First-principles data

| crystal | space group | case | method | remark | ordinary weak-field Hall coefficient at 295 K (negative if electron-like) (field along a) [×10⁻¹⁰ m³/C] | ordinary weak-field Hall coefficient at 295 K (negative if electron-like) (field along c) [×10⁻¹⁰ m³/C] | ordinary weak-field Hall coefficient at 295 K (negative if electron-like) (averaged over directions) [×10⁻¹⁰ m³/C] |
|---|---|---|---|---|---|---|---|
| Au3SrGe | P4/nmm, No. 129 | DFT-r2SCAN optimised crystal structure | r2SCAN + SOC + Boltzmann transport with a constant mean free path | the same calculation in r2SCAN missed its lab check | -2.87 | 1.02 | -1.57 |
| ReZrSi | P-62m, No. 189 | DFT-r2SCAN optimised crystal structure | HSE06 + Boltzmann transport with a constant mean free path | the same calculation in r2SCAN missed its lab check; so anisotropic that a polycrystal's value can lie far from the mean | 13.4 | 28.6 | 18.4 |